DFT results

1. Ti3TaC2N2 (space group R-3m): DFT (r2SCAN) occupation n_3d per Ti atom 2.5, band center ε_3d − E_F of occupied Ti states -3.95 eV, occupation n_5d per Ta atom 3.3, band center ε_5d − E_F of occupied Ta states -4.49 eV, occupation n_2p per C atom 3.4, band center ε_2p − E_F of occupied C states -4.38 eV
2. HgSn2Br6 (space group C2/m): r2SCAN+rVV10 occupation n_5d per Hg atom 10, band center ε_5d − E_VBM of occupied Hg states -6.06 eV, occupation n_5s per Sn atom 1.9, band center ε_5s − E_VBM of occupied Sn states -4.85 eV, occupation n_5p per Sn atom 1.5, occupation n_4p per Br atom 5.4
3. intermetallic Sc8Fe2Au (space group C2/m): DFT (r2SCAN) occupation n_3d per Sc atom 1.9, band center ε_3d − E_F of occupied Sc states -1.35 eV, occupation n_3d per Fe atom 6.9, band center ε_3d − E_F of occupied Fe states -2.01 eV, occupation n_5d per Au atom 9.5, band center ε_5d − E_F of occupied Au states -4.97 eV
4. alpha-MoB: DFT (r2SCAN) occupation n_4d per Mo atom 5.1, band center ε_4d − E_F of occupied Mo states -3.86 eV, occupation n_2p per B atom 2.4, band center ε_2p − E_F of occupied B states -5.49 eV
5. iron neptunium oxide (FeNpO4) (space group P21/c): r2SCAN+U occupation n_3d per Fe atom 6.1, band center ε_3d − E_VBM of occupied Fe states -3.78 eV, occupation n_6d per Np atom 1.6, band center ε_6d − E_VBM of occupied Np states -4.90 eV, occupation n_5f per Np atom 3.6, band center ε_5f − E_VBM of occupied Np states -2.76 eV
6. Ba3Ag2PuO9 (space group P-3m1): DFT (r2SCAN) occupation n_5f per Pu atom 4.8, band center ε_5f − E_F of occupied Pu states -3.00 eV, occupation n_2p per O atom 4.9, band center ε_2p − E_F of occupied O states -3.09 eV
7. intermetallic Y2Au4GaAl3 (space group P-4m2): DFT (r2SCAN) occupation n_4d per Y atom 2.1, band center ε_4d − E_F of occupied Y states -2.30 eV, occupation n_5d per Au atom 9.5, band center ε_5d − E_F of occupied Au states -5.60 eV, occupation n_4s per Ga atom 1.2, band center ε_4s − E_F of occupied Ga states -6.99 eV
8. C15H12Cl2O2 (space group P-1): r2SCAN+rVV10 occupation n_2p per C atom 2.7, band center ε_2p − E_VBM of occupied C states -4.68 eV, occupation n_1s per H atom 0.7, band center ε_1s − E_VBM of occupied H states -5.60 eV, occupation n_2p per O atom 4.6, band center ε_2p − E_VBM of occupied O states -4.67 eV